First-principles data

* Zn4AgSr5 (P4/mmm), (110) surface, 8.1 Å thick film: N12 work function 2.43 eV
* Co3Si (P6_3/mmc), Cd atom occupying a Co lattice site, substituted fraction x = 1/18: vdW-DF3-opt2 electronic density of states near the Fermi level (within about 0.4 eV) 1.288 states/eV per atom
* AlAuPr (Pnma), (010) surface, 4.5 Å thick film: PET-OMat-S (machine-learned potential) surface energy σ 1.03 J/m²
* Al3Zn4La2Si (C222), Ga atom occupying a Zn lattice site (site 2 of 3), substituted fraction x = 1/12: DFT (r2SCAN) length of lattice vector a 6.075 Å, b-axis lattice constant 6.106 Å, c-axis length 10.57 Å, mean dopant–neighbour distance over the 4 closest atoms 2.592 Å, relative change in volume per atom 0.162 %
* Ta2PtS6 (C2/m), Br atom occupying a S lattice site (site 2 of 3), substituted fraction x = 1/18: rVV10 energy of substitution 0.41 eV
* NbTaHf2Ge2 (Immm), (100) surface, 7.6 Å thick film: DFT (PBEsol) surface energy σ 2.53 J/m²
* U2N2Te (I4/mmm), (101) surface, 7.3 Å film: PBEsol+D3(BJ)-ATM work function 2.21 eV
* molybdenum dichloride dioxide (MoO2Cl2) (Cc), two-dimensional crystal, number of layers: 2: r2SCAN+rVV10 mean nearest-neighbor separation 1.949 Å, geometric thickness (center to center of the outermost atoms) 11.37 Å, average spacing between neighboring layers 6.899 Å
* PtCoWTi (Pmmm), neutral Pt vacancy, 32-site supercell: HSE12s electronic density of states near the Fermi level (within about 0.4 eV) 0.639 states/eV per atom
* Ti2TaSi3 (P2/m): TM electronic density of states near the Fermi level (within about 0.2 eV) 0.586 states/eV per atom
* Fe2LiNaP2 (P4mm), Sb atom occupying a P lattice site (site 2 of 2), substituted fraction x = 1/8: DFT (r2SCAN) electronic density of states near the Fermi level (within about 0.4 eV) 0.555 states/eV per atom
* AlAgSiTe3Se (P1): MACE-MPA-0 (machine-learned potential) ΔEf -0.32 eV per atom
* AlCoSi (F-43m), Ga atom occupying a Co lattice site, substituted fraction x = 1/8: SOGGA electronic density of states near the Fermi level (within about 0.4 eV) 0.535 states/eV per atom
* CuGeAsSe (R3m), (11-20) surface, 7.9 Å film: vdW-DF2 (remark: doubtful: it includes the strain energy of another functional's geometry) surface energy σ 0.44 J/m²
* BiCaBa2O6 (R-3), (11-20) surface, 6.1 Å thick film: hybrid DFT (HSE06) (remark: doubtful: it includes the strain energy of another functional's geometry) surface energy σ 0.76 J/m²
* KBaSb (P63/mmc), (11-20) surface, 6.0 Å film: GW (G0W0 from PBEsol) calculated minimum vertical band gap 0.883 eV
* Cr3MoV4 (Pmmm), Fe atom occupying a Cr lattice site (14-fold site), substituted fraction x = 1/12: DFT (r2SCAN) length of lattice vector a 2.943 Å, b-axis lattice constant 4.171 Å, c-axis length 8.257 Å, mean dopant–neighbour distance over the 14 closest atoms 2.706 Å, relative change in volume per atom -0.396 %
* Ga3InN2Sb2 (Cm), (010) surface, 9.5 Å thick film: DFT (PBEsol) conduction band minimum below the vacuum level 4.29 eV
* ordered Sc0.2In0.8N, thin (100)-oriented layer, film thickness ~7 Å, {310}-oriented with respect to the parent cubic axes, Y in place of the outermost In: DFT-LDA conduction band minimum below the vacuum level 2.97 eV
* CoCrTi2 (P4/mmm), (110) surface, 8.4 Å thick film: DFT (r2SCAN) total magnetic moment per atom 0.60 μB/atom
* Al2Cu2Pt (P3m1), (11-20) surface, 8.1 Å thick film: BLYP work function 4.33 eV
* ScRbGeBr6 (P312), (11-20) surface, 7.0 Å thick film: sX-LDA ionisation energy 7.22 eV
* BaSiS3 (C2/m): MACE-MPA-0 (machine-learned potential) cell volume per atom 26.8 Å3/atom
* GdVO4 (I41/amd), Eu substituting for Gd, 1 in 6: DFT (r2SCAN) net spin magnetization integrated over the cell 41 Bohr magnetons, largest local spin magnetic moment μ_spin 6.934 Bohr magnetons
* Cu2SrBaSi2 (P-3m1), (11-20) surface, 8.2 Å thick film: DFT-LDA (remark: doubtful: it includes the strain energy of another functional's geometry) surface energy σ 1.14 J/m²
* Fe2RuZr3 (P4/mmm): DFT (PBEsol) total magnetic moment per atom 0.05 μB/atom
* MgY2 (Cmcm), (001) surface, 10.8 Å film: hybrid DFT (HSE06) (remark: doubtful: it includes the strain energy of another functional's geometry) surface energy σ 1.01 J/m²
* Pt2Hf3S3Se7 (P3m1), neutral Hf vacancy (site 1 of 3), 45-site supercell: HSE06+D3(BJ) calculated E_LUMO − E_HOMO 0.000 eV
* Pt3Sb2 (Ibam), (110) surface, 16.7 Å thick film: DFT (r2SCAN) work function 4.62 eV
* Pt3Pd5 (R-3m): DFT (r2SCAN) electronic density of states near the Fermi level (within about 0.4 eV) 1.565 states/eV per atom
* InRu2Ta (P4/mmm): r2SCAN+rVV10 cell volume per atom 15.9 Å3/atom
* Rh3RuHf4 (I4/mmm): HISS calculated band-gap energy 0.00 eV